First-principles data

With RPBE on r2SCAN geometries, we obtain for cobalt in an interstitial position in ruthenium monosilicide (RuSi) (space group Pm-3m) (remark: not checked against measurements; a structure wasn't relaxed in its final electronic state) a Co defect formation energy (reference: elemental bulk Co) of 5.21 eV.
Calculations on gold substituting for niobium in niobium(IV) carbide (NbC) (space group Fm-3m) with DFT-r2SCAN (remark: not checked against measurements) yield a dissolution energy of Au with elemental bulk Au and Nb as reference states of 6.82 eV.
With optB86b-vdW on r2SCAN geometries, we obtain for nickel in an interstitial position in dipalladium silicide (Pd2Si) (space group P-62m) (remark: not checked against measurements; it pushes an atom of Pd off its site) a Ni defect formation energy (reference: elemental bulk Ni) of 0.50 eV.
With DFT-r2SCAN, we obtain for rhenium in an interstitial position in molybdenum monocarbide (MoC) (space group P-6m2) (remark: not checked against measurements; it pushes an atom of Mo off its site) a Re defect formation energy (reference: elemental bulk Re) of 9.21 eV.
Calculations on nickel substituting for aluminum in AlSc (space group Pm-3m) (chemical potentials bounded by the elemental phases or spontaneous vacancy formation, competing compounds not considered) with RPBE on r2SCAN geometries (remark: not checked against measurements) yield a heat of solution of bulk nickel at the Sc-rich limit of -0.75 eV and a heat of solution of bulk nickel at the Al-rich limit of 0.11 eV.
With PBEsol on r2SCAN geometries, we obtain for an additional gallium atom in the amorphous LaAlO3 matrix (charge state +3, EF at midgap, averaged over the lowest-energy site of each cell) (remark: not checked against measurements; a learned potential made the glass; the glass settled further in some cells) a solution energy with respect to elemental bulk Ga of -0.02 eV and a solution energy relative to a free Ga atom of -3.09 eV.
Calculations on an additional gold atom in the amorphous Mo2C matrix (optimized from starting points in the largest free-volume pockets, avg. over sites) with PBEsol on r2SCAN geometries (remark: not checked against measurements; a learned potential made the glass) yield a solution energy with respect to elemental bulk Au of 2.05 eV.
Calculations on interstitial Mn in ZrC (space group Fm-3m) with PBEsol on r2SCAN geometries (remark: not checked against measurements) yield a Mn defect formation energy (reference: elemental bulk Mn) of 5.80 eV.
With r2SCAN+rVV10 on rescaled r2SCAN geometries, we obtain for sulfur trapped by the silicon vacancy in trinickel silicide (Ni3Si) (space group Pm-3m) (S neighboring 12 Ni, incl. Si vacancy formation, μ_S from H2S with H2 as product, μ_Si from pure Si) (remark: not checked against measurements) a solution energy without ZPE correction of 2.52 eV and a solution energy E_sol with r²SCAN ZPE of 2.40 eV.
Calculations on tin substituting for hafnium in hafnium monocarbide (HfC) (space group Fm-3m) with DFT-r2SCAN (remark: not checked against measurements) yield a dissolution energy of Sn with elemental bulk Sn and Hf as reference states of 6.06 eV.
With RPBE on r2SCAN geometries, we obtain for indium substituting for silicon in moly disilicide (MoSi2) (space group I4/mmm) (remark: not checked against measurements; may not be converged with the cell's size) a dissolution energy of In with elemental bulk In and Si as reference states of 2.36 eV.
With RPBE on r2SCAN geometries, we obtain for Cr on Ti's site in TiC (space group Fm-3m) (remark: not checked against measurements) a dissolution energy of Cr with elemental bulk Cr and Ti as reference states of 2.10 eV.
Calculations on Os on Cu's site in Cu (space group Fm-3m) with PBEsol on r2SCAN geometries (remark: not checked against measurements) yield an Os defect formation energy (reference: elemental bulk Os) of 1.59 eV.
With optB86b-vdW on r2SCAN geometries, we obtain for interstitial Ga in TaN (space group P-6m2) (remark: not checked against measurements; it pushes an atom of N off its site) a Ga defect formation energy (reference: elemental bulk Ga) of 10.30 eV.
Calculations on chromium substituting for aluminum in titanium trialuminide (TiAl3) (space group I4/mmm) (lowest-energy inequivalent site) with DFT-r2SCAN (remark: not checked against measurements) yield a dissolution energy of Cr with elemental bulk Cr and Al as reference states of 1.30 eV.
Calculations on one Ar atom in amorphous Hf2Si2O5N2 (at one cell's lowest site, centred 2.68 Å from the nearest atom of the undisturbed glass, closest contact Ar to O 2.84 Å) with rev-vdW-DF2 on r2SCAN+rVV10 geometries (remark: not checked against measurements; a learned potential made the glass) yield a dissolution energy (referenced to the free gas, negative if favorable) of 0.18 eV.
With PBEsol on r2SCAN geometries, we obtain for palladium substituting for nitrogen in molybdenum mononitride (MoN) (space group Pnma) (chemical potentials bounded by the elemental phases or spontaneous vacancy formation, competing compounds not considered) (remark: not checked against measurements; the perfect host can distort, which makes this less sure) a heat of solution of bulk palladium at the Mo-rich limit of 4.69 eV and a heat of solution of bulk palladium at the N-rich limit of 5.76 eV.
Calculations on beryllium substituting for aluminum in platinum dialuminide (PtAl2) (space group Fm-3m) with RPBE on r2SCAN geometries (remark: not checked against measurements) yield a dissolution energy of Be with elemental bulk Be and Al as reference states of 1.16 eV.
With PBEsol on r2SCAN geometries, we obtain for calcium substituting for aluminum in scandium trialuminide (Al3Sc) (space group Pm-3m) (remark: not checked against measurements) a dissolution energy of Ca with elemental bulk Ca and Al as reference states of 1.96 eV.
Calculations on an additional tantalum atom in the amorphous TiSi matrix (optimized from starting points in the largest free-volume pockets, avg. over sites) with DFT-r2SCAN (remark: not checked against measurements; a learned potential made the glass) yield a solution energy with respect to elemental bulk Ta of -0.15 eV.
Calculations on gallium substituting for tantalum in tantalum disilicide (TaSi2) (space group P6_222) (chemical potentials bounded by the elemental phases or spontaneous vacancy formation, competing compounds not considered) with RPBE on r2SCAN geometries (remark: not checked against measurements) yield a heat of solution of bulk gallium at the Ta-rich limit of 4.06 eV and a heat of solution of bulk gallium at the Si-rich limit of 2.72 eV.
With RPBE on r2SCAN geometries, we obtain for platinum substituting for carbon in ditantalum carbide (Ta2C) (space group P-3m1) (chemical potentials bounded by the elemental phases or spontaneous vacancy formation, competing compounds not considered) (remark: not checked against measurements) a heat of solution of bulk platinum at the Ta-rich limit of 4.19 eV and a heat of solution of bulk platinum at the C-rich limit of 6.18 eV.
With optB86b-vdW on r2SCAN geometries, we obtain for Pd on N's site in V2N (space group P-31m) (the lowest of the inequivalent sites) (remark: not checked against measurements) a solution energy of Pd relative to bulk Pd and N2 of 6.97 eV.
With PBEsol on r2SCAN geometries, we obtain for tantalum substituting for titanium in titanium diboride (TiB2) (space group P6/mmm) (chemical potentials bounded by the elemental phases or spontaneous vacancy formation, competing compounds not considered) (remark: not checked against measurements; may not be converged with the cell's size) a heat of solution of bulk tantalum at the Ti-rich limit of 0.75 eV and a heat of solution of bulk tantalum at the B-rich limit of -2.64 eV.
Calculations on helium trapped by the tantalum vacancy in tantalum monocarbide (TaC) (space group Fm-3m) (He adjacent to 6 C, incl. Ta vacancy formation, μ_He from He(g), μ_Ta from pure Ta) with RPBE on rescaled r2SCAN geometries (remark: not checked against measurements) yield a solution energy without ZPE correction of 4.51 eV and a solution energy E_sol with r²SCAN ZPE of 4.61 eV.
With PBEsol on r2SCAN geometries, we obtain for silicon in an interstitial position in niobium diboride (NbB2) (space group P6/mmm) (remark: not checked against measurements; it pushes an atom of B off its site) a Si defect formation energy (reference: elemental bulk Si) of 7.69 eV.
With RPBE on rescaled r2SCAN geometries, we obtain for carbon trapped by the titanium vacancy in titanium disilicide (TiSi2) (space group Cmcm) (C adjacent to 3 Si and 2 Ti, E_f(vacancy) included, reference states: C(diamond) for the solute, pure Ti for the removed atom) (remark: not checked against measurements) a solution energy without ZPE correction of 4.36 eV.
Calculations on one triplet O2 molecule in amorphous Zr2Al2O7 (at one cell's lowest site, centred 2.56 Å from the nearest atom of the undisturbed glass, closest contact O to Al 2.24 Å) with r2SCAN on r2SCAN+rVV10 geometries (remark: not checked against measurements; a learned potential made the glass; the search can miss sites where the gas takes an electron or reacts) yield a dissolution energy (referenced to the free gas, negative if favorable) of 1.09 eV.
Calculations on C trapped at a vacancy of Nb in NbSi2 (space group P6222) (C next to 4 Si, including the vacancy's formation, C taken from diamond, removed Nb referred to the pure element) with RPBE on rescaled r2SCAN geometries (remark: not checked against measurements) yield a solution energy without ZPE correction of 5.44 eV.
With DFT-r2SCAN, we obtain for an additional rhodium atom in the amorphous Nb2O5 matrix (charge state +2, EF at midgap, averaged over the lowest-energy site of each cell) (remark: not checked against measurements; a learned potential made the glass) a solution energy with respect to elemental bulk Rh of 0.31 eV and a solution energy relative to a free Rh atom of -5.10 eV.
With RPBE on r2SCAN geometries, we obtain for silver substituting for iridium in AlIr (space group Pm-3m) (remark: not checked against measurements) a dissolution energy of Ag with elemental bulk Ag and Ir as reference states of 2.20 eV.
With optB86b-vdW on r2SCAN geometries, we obtain for hafnium substituting for silicon in cobalt disilicide (CoSi2) (space group Fm-3m) (chemical potentials bounded by the elemental phases or spontaneous vacancy formation, competing compounds not considered) (remark: not checked against measurements) a heat of solution of bulk hafnium at the Co-rich limit of -0.16 eV and a heat of solution of bulk hafnium at the Si-rich limit of 0.51 eV.